HSE06 with r²SCAN's spin-orbit shift predicts that WTeSe on PtTe2 has a calculated E<sub>g</sub>(PtTe<sub>2</sub>) of 0.646 eV and a calculated E<sub>g</sub>(WTeSe) of 1.493 eV.

HSE06 with r²SCAN's spin-orbit shift gives monolayer ZrSSe stacked on monolayer WS<sub>2</sub> a calculated E<sub>g</sub>(WS<sub>2</sub>) of 2.044 eV and a calculated E<sub>g</sub>(ZrSSe) of 1.376 eV.

HSE06 with r²SCAN's spin-orbit shift predicts that monolayer Mo<sub>0.75</sub>W<sub>0.25</sub>Se<sub>2</sub> stacked on monolayer PtSeS has a calculated E<sub>g</sub>(PtSeS) of 2.111 eV and a calculated E<sub>g</sub>(Mo<sub>0.75</sub>W<sub>0.25</sub>Se<sub>2</sub>) of 1.776 eV.

HSE06 with r²SCAN's spin-orbit shift gives MoSe2 on SiH a calculated E<sub>g</sub>(SiH) of 2.907 eV and a calculated E<sub>g</sub>(MoSe<sub>2</sub>) of 1.795 eV.

HSE06 with r²SCAN's spin-orbit shift gives monolayer WS<sub>2</sub> stacked on monolayer GaS a calculated E<sub>g</sub>(GaS) of 3.297 eV and a calculated E<sub>g</sub>(WS<sub>2</sub>) of 2.044 eV.

HSE06 with r²SCAN's spin-orbit shift gives monolayer PtSe<sub>2</sub> stacked on monolayer Sb<sub>2</sub>Te<sub>3</sub> a calculated E<sub>g</sub>(Sb<sub>2</sub>Te<sub>3</sub>) of 0.718 eV and a calculated E<sub>g</sub>(PtSe<sub>2</sub>) of 1.741 eV.

HSE06 with r²SCAN's spin-orbit shift gives monolayer WSSe stacked on monolayer GaTe a calculated E<sub>g</sub>(GaTe) of 2.105 eV and a calculated E<sub>g</sub>(WSSe) of 1.904 eV.

HSE06 with r²SCAN's spin-orbit shift predicts that MgPSe3 on MoSi2N4 has a calculated E<sub>g</sub>(MoSi<sub>2</sub>N<sub>4</sub>) of 2.396 eV and a calculated E<sub>g</sub>(MgPSe<sub>3</sub>) of 3.039 eV.

HSE06 with r²SCAN's spin-orbit shift predicts that monolayer WTeSe stacked on monolayer BiOBr has a calculated E<sub>g</sub>(BiOBr) of 3.083 eV and a calculated E<sub>g</sub>(WTeSe) of 1.493 eV.

HSE06 with r²SCAN's spin-orbit shift predicts that monolayer GaS stacked on monolayer WSe<sub>2</sub> has a calculated E<sub>g</sub>(WSe<sub>2</sub>) of 1.720 eV and a calculated E<sub>g</sub>(GaS) of 3.297 eV.

HSE06 with r²SCAN's spin-orbit shift gives monolayer HfSeS stacked on monolayer InSe a calculated E<sub>g</sub>(InSe) of 2.388 eV and a calculated E<sub>g</sub>(HfSeS) of 1.411 eV.

HSE06 with r²SCAN's spin-orbit shift predicts that monolayer WSi<sub>2</sub>N<sub>4</sub> stacked on monolayer MoSeS has a calculated E<sub>g</sub>(MoSeS) of 1.938 eV and a calculated E<sub>g</sub>(WSi<sub>2</sub>N<sub>4</sub>) of 2.730 eV.